Simulation summary

compound & method & equilibrium interfacial distance d$_0$ [angstrom] \\
\hline
antifluorite-structured Li$_2$O(110)/Zr(0001) interface & r2SCAN+rVV10 & 2.29 \\
Nb(110) on SrF2(110) (fluorite structure) & r2SCAN+rVV10 & 2.39 \\
HfO$_2$(111) (baddeleyite type)/TiAl(101) interface & r2SCAN+rVV10 & 1.41 \\
monoclinic tungsten trioxide-structured WO$_3$(001)/Cu(111) interface & r2SCAN+rVV10 & 1.47 \\
Sn(100) on ZnTiO3(10−14) (ilmenite structure) & r2SCAN+rVV10 & 2.13 \\
Au(111) on WO3(001) (monoclinic tungsten trioxide structure) & r2SCAN+rVV10 & 2.21 \\
BaO-terminated cubic perovskite-structured BaZrO$_3$(001)/Zr(0001) interface & r2SCAN+rVV10 & 2.55 \\
ZrO$_2$(101) (tetragonal zirconia type)/W(110) interface & r2SCAN+rVV10 & 1.52 \\
TiO$_2$(101) (anatase type)/Fe(110) interface & r2SCAN+rVV10 & 1.55 \\
rock salt-structured CaO(110)/Ir(111) interface & r2SCAN+rVV10 & 2.34 \\
Ag(111) on CaWO4(001) (scheelite structure) & r2SCAN+rVV10 & 2.52 \\
β-YF3-structured YF$_3$(010)/Nb(110) interface & r2SCAN+rVV10 & 2.30 \\